Computed values

A (001) thin film of Ni$_{2}$Mn (about 11 Å thick ({100} on the underlying cubic axes), with Co for the outermost Mn) was studied in DFT-PBEsol (remark: doubtful), where its density of states within about 0.2 eV of the Fermi energy equals 1.212 states/eV per atom.